With N12, we obtain for CaAg4Zn2 (space group I4/mmm) a formation energy per atom of -0.13 eV/atom. With HSE06, we obtain for Ca4Ag3AuAs4 (space group Imm2) a formation energy per atom of -0.86 eV/atom.